{"formula": "intermetallic Ta2VMo5", "sg": "#139", "xc": "r2SCAN meta-GGA", "formation energy [eV per atom]": -0.15}
{"formula": "magnesium lanthanum iridium germanide MgLaIrGe2", "sg": "#119", "case": "+3.6% strain along the [001] axis, no transverse cell relaxation", "xc": "r2SCAN meta-GGA", "calculated band gap [eV]": 0.00}
{"formula": "Hf2FeIr2CoGa2", "sg": "#115", "xc": "MACE-MPA-0 (machine-learned potential)", "formation energy [eV per atom]": -0.60}
{"formula": "vanadium palladium arsenide VPd5As", "sg": "#123", "xc": "r2SCAN meta-GGA", "volume [Å³ per atom]": 15.5}
{"formula": "MgNi2Al", "sg": "P4/mmm", "xc": "MACE-MPA-0 (machine-learned potential)", "elastic constant C44 [GPa]": 84.48, "Poisson's ratio (Hill average)": 0.298, "longitudinal speed of sound in a polycrystal [km/s]": 5.810, "transverse speed of sound in a polycrystal [km/s]": 3.115, "elastic Debye temperature [K]": 440.4}
{"formula": "Rh6Pt", "sg": "C2/m", "xc": "OFR2", "density of states within about 0.2 eV of the Fermi level [states/eV per atom]": 1.403}
{"formula": "Mg3PdGa3Sn2", "sg": "P-62m", "xc": "r2SCAN meta-GGA", "calculated band gap [eV]": 0.00}
{"formula": "intermetallic CoAu6Al", "sg": "#123", "xc": "MACE-MPA-0 (machine-learned potential)", "remark": "not the ground state", "volume [Å³ per atom]": 16.8}
{"formula": "TiMo3S2Te6", "sg": "P3m1", "case": "at 3 GPa", "xc": "M06-SX", "density of states within about 0.4 eV of the Fermi level [states/eV per atom]": 0.145}
{"formula": "InAl5As4P2", "sg": "#156", "xc": "r2SCAN meta-GGA", "density [g/cm³]": 3.693, "mean distance to the nearest neighbour [Å]": 2.432, "lattice constant a [Å]": 4.006, "lattice constant c [Å]": 19.78, "mean distance from the P site to its 4 nearest neighbours [Å]": 2.442}
{"formula": "lithium oxide Li2O", "sg": "#62", "case": "at a pressure of 8 GPa", "xc": "DFT (PBEsol)", "hole mass (harmonic mean over directions) [m_e]": 1.476}
{"formula": "CmSe2", "sg": "#129", "xc": "MS-B86bl", "net magnetic moment [μB per atom]": 2.31}
{"formula": "MgB2SiN4", "sg": "#121", "xc": "TASK", "remark": "doubtful", "hole mass (harmonic mean over directions) [m_e]": 1.822}
{"formula": "Pb4PtSe2Te3", "sg": "#107", "xc": "r2SCAN meta-GGA", "density of states within about 0.2 eV of the Fermi level [states/eV per atom]": 0.227}
{"formula": "ordered Mg0.5Cd0.25Zn0.25Te", "sg": "#8", "xc": "MACE-MPA-0 (machine-learned potential)", "volume [Å³ per atom]": 34.0}
{"formula": "Ba2CaMgCd2P2As2", "sg": "#8", "xc": "PET-MAD-S 1.6 (machine-learned potential)", "volume [Å³ per atom]": 26.2}